According to DFT (PBEsol), SiSn (space group P3m1) has a cell parameter a of 4.193 angstrom and a c-axis lattice parameter of 14.02 angstrom.